Calculated properties

| Formula | Symmetry | System | Functional | Remark | Volume [Å³ per atom] |
|---|---|---|---|---|---|
| SnZrS2Se2 | C2/m | - | BEEF-vdW | - | 27.2 |
| Pb2Ge3 | #160 | - | PET-OMat-S (machine-learned potential) | - | 31.4 |
| PuCo3 | #166 | - | DFT-PBEsol | doubtful | 13.3 |
| Pd6NiAg | #123 | - | EAM (force field) | - | 14.6 |
| MnGaSi | #62 | - | r²SCAN+rVV10 | - | 12.0 |
| Ba2SrY3Ag3Sn3 | #44 | +2% biaxial strain in the (100) plane | DFT-HSE06 | - | 30.4 |
| HfWTi3C5 | #160 | at 2 GPa | DFT-PBEsol | - | 10.3 |
| AgH2OCl | #51 | +2% biaxial strain in the (001) plane | DFT-r2SCAN | - | 14.0 |
| Hf4Fe4Ir2Rh2AlIn3 | #42 | - | DFT-PBEsol | - | 15.2 |
| Ca6SnSiNF | F-43m | - | HISS | - | 22.6 |
| CoNi3SiGe | P3m1 | - | DFT-PBEsol | - | 10.9 |
| VCoGe2 | #129 | -1% biaxial strain in the (001) plane | DFT-PBEsol | - | 13.1 |